{"formula": "zinc indium gallium oxide ZnInGaO4", "sg": "R3m", "case": "Nb_Ga center, ordered approximant, net defect charge +2 e", "xc": "r²SCAN", "distance from Nb to O (the 3 nearest O) [Å]": 1.89, "stretching force constant between Nb and O (the 3 nearest O) [eV/Å²]": 18.2, "distance from Nb to O (the 4th to 5th nearest O) [Å]": 1.98, "stretching force constant between Nb and O (the 4th to 5th nearest O) [eV/Å²]": 8.4}
{"formula": "zincite (ZnO)", "case": "Nb_Zn center, q = +3", "xc": "HSE06", "distance from Nb to O (the 4 nearest O) [Å]": 1.86, "stretching force constant between Nb and O (the 4 nearest O) [eV/Å²]": 23.2}